Simulation summary

At the DFT-LDA level, rock-salt GeSe (space group Fm-3m, cubic) shows a relative total energy (Pnma phase taken as zero) of -25.11 meV/atom, an isotropic shear modulus μ (Hill approximation) of 52.83 GPa, a Hill Young's modulus EH of 126.6 GPa, a Poisson's ratio νH in the Hill approximation of 0.198, an isotropic aggregate VP of 4.843 km s⁻¹ and a shear sound speed (polycrystalline) of 2.971 km s⁻¹.
At the r2SCAN meta-GGA level, cubic NiGe (nickel germanide) (space group P2_13, cubic) (remark: doubtful: it includes the strain energy of another functional's geometry) shows a relative total energy (Pnma phase taken as zero) of 179.1 meV/atom.
At the PET-OMat-S (machine-learned potential) level, CaH2 (space group P42/mnm) shows a relative total energy (Pnma phase taken as zero) of 113.2 meV/atom.
According to PET-OMat-S (machine-learned potential), orthorhombic HfSi (hafnium silicide) (space group Cmcm, orthorhombic) has a relative total energy (Pnma phase taken as zero) of 350.6 meV/atom.
At the DFT (PBE) level, GeF2 (space group P42/mnm) (remark: doubtful: it includes the strain energy of another functional's geometry) shows a relative total energy (Pnma phase taken as zero) of 94.63 meV/atom.
At the DFT (PBEsol) level, trigonal CaCO3 (space group P321, trigonal) shows a relative total energy (Pnma phase taken as zero) of -5.10 meV/atom.
At the PBE+D3(BJ) level, orthorhombic HAlO2 (space group Pmmn, orthorhombic) shows a relative total energy (Pnma phase taken as zero) of 60.36 meV/atom.
According to r2SCAN meta-GGA, cubic CaCo2O4 (calcium cobalt oxide) (space group Fd-3m, cubic) has a relative total energy (Pnma phase taken as zero) of 99.00 meV/atom.
According to PET-OMat-S (machine-learned potential), PdGe (space group P63/mmc) (started as wurtzite) has a relative total energy (Pnma phase taken as zero) of 313.5 meV/atom.
At the optB88-vdW level, Fe2P-type BaCl2 (remark: doubtful: it includes the strain energy of another functional's geometry) shows a relative total energy (Pnma phase taken as zero) of 1.99 meV/atom.
According to revPBE, PtSi (space group F-43m) (remark: doubtful: it includes the strain energy of another functional's geometry) has a relative total energy (Pnma phase taken as zero) of 241.8 meV/atom.
At the r2SCAN meta-GGA level, anatase-type ZrO2 (space group I41/amd) shows a relative total energy (Pnma phase taken as zero) of -173.3 meV/atom.
According to RPBE, ferroelectric LiTaO3 (space group R3c) (remark: doubtful: it includes the strain energy of another functional's geometry) has a relative total energy (Pnma phase taken as zero) of -112.0 meV/atom.
At the DFT-LDA level, cubic SnS (tin sulfide) (space group F-43m, cubic) shows a relative total energy (Pnma phase taken as zero) of 410.0 meV/atom.
At the PBE+D3 level, ringwoodite (Mg2SiO4) (remark: doubtful: it includes the strain energy of another functional's geometry) shows a relative total energy (Pnma phase taken as zero) of 54.72 meV/atom.
According to PET-OMat-S (machine-learned potential), B20 NiSi (space group P2_13, cubic) has a relative total energy (Pnma phase taken as zero) of 79.45 meV/atom.
At the PBE+U level, anatase TiO2 (space group I4_1/amd, tetragonal) (remark: doubtful: it includes the strain energy of another functional's geometry) shows a relative total energy (Pnma phase taken as zero) of -86.40 meV/atom.
At the WC level, cubic ZrSi (zirconium silicide) (space group Fm-3m, cubic) (remark: doubtful: it includes the strain energy of another functional's geometry) shows a relative total energy (Pnma phase taken as zero) of 267.5 meV/atom.
At the DFT (PBEsol) level, orthorhombic NaMgF3 (sodium magnesium fluoride) (space group Cmcm, orthorhombic) shows a relative total energy (Pnma phase taken as zero) of 29.75 meV/atom.
According to DFT (PBEsol), WC-type ZrTe has a relative total energy (Pnma phase taken as zero) of -45.09 meV/atom.
According to DFT-LDA, orthorhombic HgO (mercury oxide) (space group Imm2, orthorhombic) (remark: doubtful: it includes the strain energy of another functional's geometry) has a relative total energy (Pnma phase taken as zero) of 118.4 meV/atom.
At the PBE+D3(BJ) level, orthorhombic SbOF (space group Pna2_1, orthorhombic) shows a relative total energy (Pnma phase taken as zero) of 63.25 meV/atom.
At the MACE-MPA-0 (machine-learned potential) level, cubic EuH2 (europium hydride) (space group Fm-3m, cubic) shows a relative total energy (Pnma phase taken as zero) of -4.67 meV/atom.
According to r2SCAN+rVV10, cubic TaKO3 (input structure in space group P4/mbm) (remark: doubtful: it includes the strain energy of another functional's geometry) has a relative total energy (Pnma phase taken as zero) of -307.9 meV/atom.
According to rSCAN, hexagonal BaSi2 (barium silicide) (space group P6/mmm, hexagonal) (remark: doubtful: it includes the strain energy of another functional's geometry) has a relative total energy (Pnma phase taken as zero) of 62.49 meV/atom.
At the r2SCAN+rVV10 level, rock-salt SnSe (space group Fm-3m) (remark: doubtful) shows a relative total energy (Pnma phase taken as zero) of 28.04 meV/atom.
At the DFT (PBEsol) level, orthorhombic SrZrO3 (strontium zirconium oxide) (space group Cmcm, orthorhombic) shows a relative total energy (Pnma phase taken as zero) of 7.77 meV/atom.
According to r2SCAN meta-GGA, orthorhombic FeLiPO4 (space group Fdd2, orthorhombic) (remark: doubtful: it includes the strain energy of another functional's geometry) has a relative total energy (Pnma phase taken as zero) of 56.84 meV/atom.
At the DFT (PBEsol) level, Al2SiO5 (space group Cmcm) shows a relative total energy (Pnma phase taken as zero) of 58.81 meV/atom.
At the MACE-MPA-0+D3(BJ) (machine-learned potential) level, tetragonal NbPO5 (space group P4/nmm, tetragonal) (input structure in space group P4/n) shows a relative total energy (Pnma phase taken as zero) of -8.70 meV/atom.
At the WC level, hexagonal IrSi (iridium silicide) (space group P6_3mc, hexagonal) (remark: doubtful: it includes the strain energy of another functional's geometry) shows a relative total energy (Pnma phase taken as zero) of 661.9 meV/atom.
According to DFT-LDA, BaI2 (space group P-62m) (remark: doubtful: it includes the strain energy of another functional's geometry) has a relative total energy (Pnma phase taken as zero) of -1.05 meV/atom.